DFT results

## WSeTe, freestanding sheet, bilayer, parallel stacking, Te over W
DFT-r2SCAN results
theoretical minimum direct band gap: 0.861 eV